Crystal & Functional & Remark & Zr–C distance in the transition state, breaking bond [Å] & Magnitude of the imaginary vibrational wavenumber at the saddle point, slab kept rigid [1/cm] & Transition-state net Bader charge of the adsorbate [e] & Zero-point energy correction to the forward activation energy [eV] \\
\hline
reaction Zr(CH3)Cp2* → Zr(CH3)(Cp)* + (Cp)* on Al-terminated D023-ZrAl3(110) & rev-vdW-DF2 & the barrier may be far too high, as the path may not begin at the reactant's lowest pose & 3.48 & 16 & -0.80 & -0.08 \\